* the gas-phase abstraction RuOF4 + SiH3 → RuOF3 + SiH3F: ωB97X-D3(BJ) entropy change of the reaction at 298 K and 1 bar 34.4 J/(mol K), ΔZPE of reaction 4.9 kJ/mol
* aqueous-phase addition reaction [WO$_4$]²⁻ + C$_4$H$_6$O$_6$ → [WO$_2$(C$_4$H$_3$O$_6$)(OH)(H$_2$O)]²⁻, ligand, in any protonation state: L-tartrate: DLPNO-CCSD(T)/CBS//B3LYP-D4 plus ωB97M-V/SMD solvation with no outer waters (remark: not checked against measurements, and ωB97M-V/SMD's mean absolute error on binding constants is 8.1 log units) decimal logarithm of the equilibrium constant K at 25 °C 12.2